Formula & Symmetry & Case & Method & Nearest-neighbor Cr-N distance (charge state -2) [Å] \\
\hline
ordered Ga0.125Al0.875N & Cm, no. 8 & interstitial Cr, ordered alloy & r²SCAN & 1.94 \\